DFT results

## amorphous indium zinc oxide with an atomic In:Zn ratio of 1:3, Zn atom (bonded to 5 O; to 4 O without the defect; 3.59 Å from the defect) at interstitial H (charge -1; as H on metal; nearest metals Zn at 1.6 Å, Zn at 1.7 Å, Zn at 2.8 Å, Zn at 3.1 Å and Zn at 3.2 Å)
DFT-r2SCAN results
remark: not checked against measurements; a learned potential made the glass; usually not the lowest form at this charge; includes a lasting rearrangement of the glass; without the cell's charged background, about 0.2 eV higher per unit of positive charge; with the core hole its sign may differ
initial-state Zn 1s binding-energy shift (relative to its element's mean in the defect-free film): 0.31 eV
initial-state Zn 1s binding-energy shift (relative to the same atom without the defect): -0.14 eV

## CH<sub>3</sub>CH* → CH<sub>2</sub>CH* + H* on Al/Cu-terminated θ-CuAl<sub>2</sub>(101)
RPBE//rev-vdW-DF2 results
remark: not checked against measurements
reaction energy (each species adsorbed separately): 0.11 eV

## SiH2Cl2 adsorbed on amorphous Ta2O5 with 4.7 OH per nm², coverage 0.79 per nm², reacted: split into SiH2Cl (on O) and Cl (on Ta), 1 Si-Cl bond opened
ωB97M-V//r2SCAN+rVV10 results
remark: not checked against measurements; one small patch, and a learned potential made the glass; the surface is metastable, as it has a lower form; other products may be lower
reactive adsorption energy from the gas (negative if exothermic): -1.85 eV

## an As dangling bond (backed by one As, one Ga and one In) near the interface of Al2O3 on As-terminated In0.5Ga0.5As(001), 1.3 Å into the In0.5Ga0.5As from interface 1, the upper As-terminated (001) face of In0.5Ga0.5As against Al2O3, total charge -1, reaction: As-H + H in a bond of the channel → bare As + H2
DFT-r2SCAN results
remark: one path at one site in one model; an end point may not be fully relaxed; may include a change elsewhere in the stack; the path dips below its start; the reactants have a lower arrangement; the products have a lower arrangement; not checked against measurements
reaction energy (final less initial state): 0.07 eV

## aluminium nitride, complex of a boron-on-aluminum substitution and a lithium-on-aluminum substitution (B<sub>Al</sub>–Li<sub>Al</sub>), charge -1, spin 1/2, about C1 symmetry, nucleus: Li with 3 N at 1.94 to 1.97 Å, part of the defect, 2.47 Å from the atom with the most spin
PBEsol on HSE06 geometries results
isotropic ⁷Li hyperfine coupling a: -3.44 MHz
axial ⁷Li hyperfine coupling b (A∥ = a + 2b): 1.93 MHz
quadrupole coupling eQVzz/h of ⁷Li: -0.34 MHz
net spin on the atom (in its Voronoi cell): 0.021 electrons

## α-cristobalite SiO<sub>2</sub>(101) surface with 4.9 single silanol groups/nm², reaction In-O-H* + GaMe3 → In-O-GaMe2* + CH4 (next cycle's ligand exchange; following O-H* + InMe3 → O-InMe2* + CH4 and then O-InMe2* + H2O → O-InMe(OH)* + CH4 and then O-InMe(OH)* + H2O → O-In(OH)2* + CH4; the grafted In is bonded to one O and one OH of the surface), 1.63 nm² cell
rev-vdW-DF2//r2SCAN+rVV10 results
remark: r2SCAN+rVV10 missed its lab check on barriers; a barrierless path may exist; a higher saddle may lie on the way; the saddle covers only a later part of the step; the saddle covers only part of the step; the starting surface has a lower form
reverse barrier (from the adsorbed products): 1.08 eV

## wet-etch step cleaving the Si-H bond of SiH(GeH<sub>3</sub>)<sub>2</sub>-H (SiGe cluster model) with OH⁻ and N(CH<sub>3</sub>)<sub>4</sub>⁺ in water, 3 further explicit waters, etchant at 1 mol/L, its parts already together, associative path
r2SCAN-D4/SMD//B3LYP-D4 results
remark: this method missed its lab check; the change with temperature is unreliable; rough, as its top isn't a saddle
log10 of the Eyring rate per bond in s⁻¹ (80 °C, 1 mol/L of preassociated etchant): 1.8

## reaction Ru(EtCp)(dmpd)* → Ru(CH3C(CH)CHC(CH2)CH3)(EtCp)* + H* on Ru(0001) precovered with 7.5 CO per nm², 1.59 nm² cell, dmpd: 2,4-dimethylpentadienyl
harmonic transition-state theory on optB88-vdW//rev-vdW-DF2 results
remark: the same calculation in rev-vdW-DF2 missed its lab check on clean surfaces' barriers; any barrier to entering the layer is left out; may be too fast, as any rise to the separated fragments isn't counted
log10 of the reaction probability per collision from the gas (300 °C, if the layer doesn't block it): 0.0